Crystal, Space group, Functional, Result
Au2Zn, Cmcm, r2SCAN, volume 16.3 Å³/atom
HgCl2·H2O, Cmc21, HSE06, calculated band gap 3.12 eV
cesium rubidium cobalt iodide (CsRbCoI4), P21/m, r²SCAN+U+rVV10, magnetic moment 0.00 μB/atom
NbPd4Cu2 intermetallic, P1, r2SCAN, states at the Fermi level 0.50 per eV per atom
lithium nickel gallium fluoride (LiNiGaF6), P42nm, r²SCAN+U, mean Bader basin volume (Li) 2.9 Å³; mean Bader basin volume (Ni) 8.8 Å³; mean Bader basin volume (Ga) 6.5 Å³; mean Bader basin volume (F) 12.8 Å³
zirconium molybdenum boride (Zr2MoB2), P4/mbm, r2SCAN, unscreened plasma energy of free electrons 4.55 eV; least unscreened plasma energy over polarisations 3.87 eV; lowest plasmon 20.19 eV; sunlight absorbed by an opaque piece 43 %; daylight through a 10 nm film 29 %; width of hyperbolic range 0.00 eV
Pd6Ag5As, Immm, r2SCAN, colour CIELAB (L*) 81; colour CIELAB (a*) 1; colour CIELAB (b*) 7; colour CIELAB (C*) 7
silver copper sulfide (Ag6CuS4), C2, r2SCAN, field gradient Vzz (Cu) -2.67 ×10²¹ V/m²; field gradient's asymmetry (Cu) 0.24; quadrupole coupling size (Cu) 14.2 MHz; highest NQR line (Cu) 7.18 MHz